First-principles data

According to r²SCAN, Hf2Zr3N4 in C2/m has a shear modulus G of 118 GPa and a tensile modulus of 301 GPa.

At the r²SCAN level, a tetragonal Pt$_2$Sn(114) slab in I4/mmm shows a vacuum work function of 4.68 eV.

According to r²SCAN, tetragonal CaAs$_2$S$_2$F$_4$ in I4/mmm has a net spin moment of 0.00 μB per atom.

According to r²SCAN, Mn3CoRu9 in P1 has a shear modulus G of 121 GPa and a tensile modulus of 308 GPa.

At the HSE06 level, beta-zinc pyrovanadate shows a theoretical VBM–CBM gap of 3.52 eV.

At the r²SCAN level, a neutral Ba-site vacancy in hexagonal BaAg$_5$ in P6/mmm (Ba-rich chemical potentials) shows a defect formation enthalpy ΔH$_f$ of 2.24 eV.

According to r²SCAN, monoclinic Sc$_4$SiTe$_3$ in P2/c has a formation energy of -1.23 eV atom⁻¹.

At the r²SCAN level, rhombohedral PrAuAl$_2$ in R-3m shows a formation energy of -0.67 eV atom⁻¹.

According to r²SCAN, tetragonal HfVAs in I4/mmm has a calculated density of 10.32 g/cm3, a decomposition energy (negative if stable) of 12 meV per atom, a cohesive energy (E$_{coh}$) of 5.51 eV atom⁻¹ and a density of states at the Fermi energy of 0.49 per eV per atom.

According to PBEsol, the (20-21) surface of ZrTi3 in P63/mmc has a surface energy of 1.97 J/m2.

At the r²SCAN level, orthorhombic InAlN$_2$ in Pna2$_1$ shows a formation energy of -0.86 eV atom⁻¹.

According to r²SCAN, triclinic Ti$_8$O$_{13}$ in P-1 has a volume of 10.7 Å³ per atom.

According to r²SCAN, orthorhombic Mn$_2$Ir in Cmmm has a calculated density of 12.13 g/cm3, a decomposition energy (negative if stable) of -21 meV per atom, a cohesive energy (E$_{coh}$) of 4.95 eV atom⁻¹ and a density of states at the Fermi energy of 0.26 per eV per atom.

According to a fit to the RPA's screening (on r2SCAN's bands), tetragonal CuCd$_2$GaSe$_4$ in I-42m has a screening wave vector of 1.19 Å⁻¹.

According to r2SCAN+rVV10, monoclinic LiAsSe$_2$ in Cc has a shear modulus G of 18 GPa and a tensile modulus of 43 GPa.

According to r²SCAN, monoclinic ZrSnSe$_4$ in P2/m has a calculated density of 5.27 g/cm3, a decomposition energy (negative if stable) of 61 meV per atom and a cohesive energy (E$_{coh}$) of 4.11 eV atom⁻¹.

According to r²SCAN, orthorhombic Ta$_3$Nb$_2$Ru in Imma has a shear modulus G of 65 GPa and a tensile modulus of 178 GPa.

At the derived from HSE06, and from the study of doping limits (r2SCAN, against HSE06's band edges) level, tetragonal Cu$_2$BeGeTe$_4$ in I-4 shows an energy difference between the n-type and p-type doping limits of 0.61 eV.

At the HSE06 level, monoclinic Ca$_3$TiV$_{12}$O$_{32}$ in C2/m (remark: the magnetic order is undecided) shows a net spin moment of 0.12 μB per atom.

According to r²SCAN, tetragonal Sc$_5$GeTe$_4$ in I4/m has a theoretical VBM–CBM gap of 0.00 eV.

At the r²SCAN level, Mn in I-43m shows a net spin moment of 0.37 μB per atom.

At the r²SCAN level, monoclinic CuRhTe$_4$ in P2/m shows a ΔE for the lowest-energy site swap of two unlike atoms of 1.00 eV.

According to r²SCAN, TaNi7 in P-6m2 has a shear modulus G of 84 GPa and a tensile modulus of 225 GPa.

According to r²SCAN, hexagonal ThFe$_4$Co in P-6m2 has a formation energy of -0.03 eV atom⁻¹.